DFT results

DFT-r2SCAN gives zirconia (No. 137) (tetragonal polymorph, stretched along [110] under uniaxial stress) (remark: not checked against measurements; in r2SCAN an instability sets in before the peak) an engineering tensile strain at peak stress of 47.5 %.

DFT-PBEsol predicts that calcium oxide (No. 225) (tensile loading in the [100] direction, uniaxial stress state) (remark: not checked against measurements; in r2SCAN an instability sets in before the peak) has an engineering tensile strain at peak stress of 17.5 %.

DFT-r2SCAN gives ruthenium dioxide (No. 136) (rutile structure, uniaxial tensile stress along [001]) (remark: not checked against measurements; in r2SCAN an instability sets in before the peak) an engineering tensile strain at peak stress of 21.2 %.

RPBE predicts that rhenium (No. 194) (tensile loading in the [10-10] direction, uniaxial stress state) (remark: not checked against measurements; in r2SCAN the structure is unstable, or nearly so, even before it's strained; earlier instabilities weren't tested) has an engineering tensile strain at peak stress of 22.5 %.

RPBE gives tin dioxide (No. 136) (rutile structure, uniaxial tensile stress along [001]) (remark: not checked against measurements; in r2SCAN an instability sets in before the peak) an engineering tensile strain at peak stress of 27.5 %.

DFT-PBEsol gives BeSe (F-43m) (in tension along [111], other stresses relaxed) (remark: not checked against measurements) an engineering tensile strain at peak stress of 15 %.

DFT-PBEsol predicts that Rh2Si (No. 62) (Co2Si prototype, b < a < c setting, [010] tensile loading, other stresses relaxed to zero) (remark: not checked against measurements; in r2SCAN an instability sets in before the peak) has an engineering tensile strain at peak stress of 15.7 %.

RPBE gives Ag3Sn (No. 59) (D0a with b < c < a, tensile loading in the [100] direction, remaining five stress components at zero) (remark: not checked against measurements) an engineering tensile strain at peak stress of 9.4 %.

DFT-r2SCAN gives cobalt monosilicide (No. 198) (B20 structure, tension along [110], transverse stresses relaxed) (remark: not checked against measurements) an engineering tensile strain at peak stress of 13.2 %.

DFT-r2SCAN predicts that niobium trialuminide (No. 139) (tI8 D0₂₂, stretched along [101] under uniaxial stress) (remark: not checked against measurements) has an engineering tensile strain at peak stress of 17.5 %.

RPBE gives GaN (F-43m) (in tension along [110], other stresses relaxed) (remark: not checked against measurements) an engineering tensile strain at peak stress of 27.5 %.